First-principles data

r2SCAN gives Y4Ir3Ga16 [P4/mmm] a number of electrons in occupied 4d states per Y atom of 2.3, an occupied Y 4d band center relative to the Fermi level of -2.85 eV, a number of electrons in occupied 5d states per Ir atom of 8.0, an occupied Ir 5d band center relative to the Fermi level of -3.23 eV, a number of electrons in occupied 4s states per Ga atom of 1.0 and an occupied Ga 4s band center relative to the Fermi level of -6.73 eV.
HSE06 predicts that Mg2H3F [No. 63] has a calculated band gap Eg of 5.36 eV.
r²SCAN+rVV10 predicts that FrNi2Te3 [No. 164] has a calculated direct band gap of 0.51 eV, a calculated Eg (with SOC) of 0.32 eV and a calculated minimum direct band gap with spin-orbit coupling of 0.40 eV.
r2SCAN predicts that Fe2PtAl [F-43m] has a R at λ = 450 nm of 47 %, a R at λ = 550 nm of 52 %, a R at λ = 633 nm of 60 % and a R at λ = 650 nm of 60 %.
r2SCAN predicts that Li3LaAs2 [P-3m1] has a bulk modulus B of 54 GPa.
r2SCAN predicts that Au6ZnAl [No. 187] has a Drude plasma frequency of 7.36 eV, a √⟨v_F²⟩ of 11.3 ×10⁵ m/s, a bulk resistivity × electron mean free path of 10.7 ×10⁻¹⁶ Ω m², a plasma frequency along the direction where it is lowest of 6.69 eV, a maximum Drude plasma frequency of 8.55 eV and a ρ0λ along the best axis of 8.32 ×10⁻¹⁶ Ω m².
r2SCAN gives LaCeO2S [P3m1] a conduction-band effective mass parallel to the ab plane of 3.1 m0 and an electron effective mass along [001] of 2.8 m0.
r2SCAN gives Ba5Ir2 [No. 15] a shear modulus G of 8.7 GPa, an elastic modulus (E) of 22.8 GPa, a Poisson's ratio σ of 0.32, a density of 6.67 g/cm3, a modulus of hydrostatic compression of 20.6 GPa and a universal anisotropy index A^U of 1.2.
HSE06 predicts that CaCo2GeSi [No. 107] has a calculated band gap Eg of 0.00 eV.
r²SCAN+rVV10 predicts that Li2Ba2ThS5 [No. 12] has an electron effective mass me* along the b direction of 0.44 m0, an electron m* at 10° relative to the a axis of 0.60 m0 and an electron m* at 10° relative to the a–b plane normal of 1.1 m0.
r²SCAN+rVV10 predicts that SnTe [P63/mmc] has a number of electrons in occupied 5s states per Sn atom of 1.9, an occupied Sn 5s band center relative to the Fermi level of -6.69 eV, a number of electrons in occupied 5p states per Sn atom of 1.9, a number of electrons in occupied 5s states per Te atom of 1.8, an occupied Te 5s band center relative to the Fermi level of -11.77 eV and a number of electrons in occupied 5p states per Te atom of 4.3.
r²SCAN+rVV10 gives Cs3LiTh2S6 [No. 12] a Th–S nearest-neighbor distance of 2.80 Å, a Li–S nearest-neighbor distance of 2.88 Å and a Cs–S nearest-neighbor distance of 3.45 Å.